Computed values

According to r2SCAN+rVV10, a shorted capacitor of polar (Pca21) Hf0.5Zr0.5O2 (001) between Mo(110) electrodes (8 cation planes thick, ordered alloy, at +2% biaxial strain, bcc Mo strained to fit the film, abrupt single-domain model, polarization counted from cubic fluorite) (remark: the same calculation in HSE06 missed its lab check) has a Φ$_n$ (P pointing away from the interface) of 1.53 eV, a Φ$_n$ (P pointing toward the interface) of 1.43 eV, a p-type SBH (polarization away from the interface) of 3.03 eV and a φ$_{Bp}$ at the interface where P points from the film into the electrode of 3.14 eV. At the HSE06 band edges on the r2SCAN+rVV10 line-up level, a shorted MIM capacitor with a wurtzite Al$_{0.67}$Sc$_{0.33}$N(0001) dielectric and Pt(110) electrodes (single-domain film of 8 cation layers, minority cations ordered in zigzag chains, sharp interfaces, fcc Pt electrodes strained to the film lattice) (remark: this method missed its lab check; the electrode is strained by up to 6.5%) shows a Φ$_n$ (P pointing away from the interface) of 2.31 eV, a Φ$_n$ (P pointing toward the interface) of 2.15 eV, a p-type SBH (polarization away from the interface) of 1.81 eV and a φ$_{Bp}$ at the interface where P points from the film into the electrode of 1.97 eV. At the PBEsol on r2SCAN+rVV10 geometries level, tetragonal (P4mm) PbTiO$_3$(001) sandwiched between SrO-terminated SrRuO$_3$(001) electrodes under short-circuit conditions (17 cation planes thick, ending in TiO2, cubic perovskite SrRuO3 strained to fit the film, abrupt single-domain model, with Zr in place of all the outermost cations at its top interface, polarized away from the top interface) (remark: the same calculation in HSE06 missed its lab check; sensitive to spin; carriers spilled into the film in r2SCAN+rVV10, so barriers and fields reflect a pinned band edge, not the interface) shows a Φ$_n$ (P pointing away from the interface) of 0.73 eV, a Φ$_n$ (P pointing toward the interface) of -0.33 eV, a p-type SBH (polarization away from the interface) of 0.90 eV and a φ$_{Bp}$ at the interface where P points from the film into the electrode of 1.96 eV. According to RPBE on r2SCAN+rVV10 geometries, a ferroelectric o-phase (Pca21) ZrO$_2$ (001) layer between two grounded V-terminated VN (111) contacts (8-cation-layer film, NaCl-type VN coherently strained to it, single domain, atomically abrupt interfaces, cubic fluorite as the polarization reference) (remark: the same calculation in HSE06 missed its lab check; the electrode is strained by up to 5.0%) has a Φ$_n$ (P pointing away from the interface) of 1.03 eV, a Φ$_n$ (P pointing toward the interface) of 1.24 eV, a p-type SBH (polarization away from the interface) of 2.93 eV and a φ$_{Bp}$ at the interface where P points from the film into the electrode of 2.71 eV. At the PBEsol on r2SCAN+rVV10 geometries level, a shorted capacitor of polar (Pca21) Hf0.5Zr0.5O2 (111) between Ru(0001) electrodes (6 cation planes thick, ordered alloy, hcp Ru strained to fit the film, abrupt single-domain model, polarization counted from cubic fluorite, with 1 O removed for each outermost cation at its top interface, polarized toward the top interface) (remark: the same calculation in HSE06 missed its lab check) shows a Φ$_n$ (P pointing away from the interface) of 1.46 eV, a Φ$_n$ (P pointing toward the interface) of 1.22 eV, a p-type SBH (polarization away from the interface) of 2.55 eV and a φ$_{Bp}$ at the interface where P points from the film into the electrode of 2.78 eV. According to spin-polarized r2SCAN+rVV10 on geometries relaxed without spin, a shorted MIM capacitor with a wurtzite AlN(0001) dielectric and Pd(110) electrodes (8 cation planes in the film, lattice mismatch taken up by straining the fcc palladium, sharp-interface monodomain model) (remark: the same calculation in HSE06 missed its lab check) has a Φ$_n$ (P pointing away from the interface) of 3.83 eV, a Φ$_n$ (P pointing toward the interface) of 2.94 eV, a p-type SBH (polarization away from the interface) of 1.07 eV and a φ$_{Bp}$ at the interface where P points from the film into the electrode of 1.96 eV. At the PBEsol on r2SCAN+rVV10 geometries level, a shorted capacitor of tetragonal (P4mm) KNbO3 (001) between Al(001) electrodes (16 cation planes thick, ending in NbO2 below and KO above, fcc Al strained to fit the film, abrupt single-domain model, polarized away from the top interface) (remark: the same calculation in HSE06 missed its lab check; an electrode reconstructed; sensitive to the k-mesh; carriers spilled into the film in r2SCAN+rVV10, so barriers and fields reflect a pinned band edge, not the interface) shows a Φ$_n$ (P pointing away from the interface) of -0.11 eV, a Φ$_n$ (P pointing toward the interface) of -0.45 eV, a p-type SBH (polarization away from the interface) of 1.66 eV and a φ$_{Bp}$ at the interface where P points from the film into the electrode of 2.00 eV. At the HSE06 band edges on the r2SCAN+rVV10 line-up level, a tetragonal P4mm BaTiO$_3$(001) ferroelectric capacitor with Rh(001) electrodes under short-circuit boundary conditions (17 cation planes thick, ending in BaO, fcc Rh strained to fit the film, abrupt single-domain model) (remark: this method missed its lab check) shows a Φ$_n$ (P pointing away from the interface) of 0.75 eV, a Φ$_n$ (P pointing toward the interface) of 1.13 eV, a p-type SBH (polarization away from the interface) of 2.59 eV and a φ$_{Bp}$ at the interface where P points from the film into the electrode of 2.21 eV.